First-principles data

Calculations on a (001)-cut slab of Ni$_{4}$Au$_{2}$Sn$_{7}$ (about 8 Å thick, orientation given in the ordered crystal's axes, with silicon in place of the outermost tin) with OFR2 yield a density of states within about 0.2 eV of the Fermi level of 0.573 states/eV per atom.
Calculations on neutral Au on the Ga site (Au$_{\mathrm{Ga}}$) in Sr$_{2}$Au$_{3}$Ga in Pmm2 (supercell size: 24 atoms) with rev-vdW-DF2 yield a density of states within about 0.4 eV of the Fermi level of 0.490 states/eV per atom.
Calculations on a (010) slab of LuSeO$_{3}$F in P2$_{1}$/m (13.8 Å thick film) with r²SCAN yield a surface energy of 0.50 J/m².
Calculations on Cl replacing Se (Cl$_{\mathrm{Se}}$) in InAlSe$_{2}$ in I4/mcm (site fraction 1/16) with r²SCAN yield a substitution energy of -0.41 eV.
Calculations on a neutral Mn monovacancy (V$_{\mathrm{Mn}}$) in MnHfAs$_{2}$ in P$\bar{3}$m1 (supercell size: 32 atoms) with r²SCAN+rVV10 yield a density of states within about 0.4 eV of the Fermi level of 0.297 states/eV per atom, a spin polarisation near the Fermi level of 8.68 %, a net spin moment of the cell of 28.05 μB and a largest spin moment on one atom of 4.126 μB.
With PBEsol, we obtain for the (100) surface of LaPdGe2Si in I4mm (6.7 Å film) a surface energy of 1.03 J/m².
With PBEsol, we obtain for LaPtAu3 in Imm2 (remark: doubtful: the cell and its end members may not have kept one structure) an energy of mixing from LaAu4 and LaPt4 in the I4/mmm structure of -3.176 meV/atom.
Calculations on O on the N site (next to 2 Nb, 1 Ti and 3 W) in N4NbTiW2 in Amm2 (1 of 12 replaced) with HSE06 yield a density of states within about 0.4 eV of the Fermi level of 0.296 states/eV per atom.
Calculations on L12 PuPd$_{3}$ with r²SCAN yield an energy of formation of 0.00 eV per atom.
Calculations on Sn replacing Mg (Sn$_{\mathrm{Mg}}$) in Mg$_{6}$Si$_{2}$N in Fm$\bar{3}$m (site fraction 1/48) with SevenNet-0 (machine-learned potential) yield a substitution energy of 0.16 eV.
Calculations on Ru$_{2}$CoNi$_{2}$Al$_{3}$ in R3m with r²SCAN yield a lattice constant a of 4.122 Å and a lattice constant c of 20.21 Å.
Calculations on SrSnS$_{2}$ in Pmn2$_{1}$ with WC yield a computed band gap of 0.52 eV.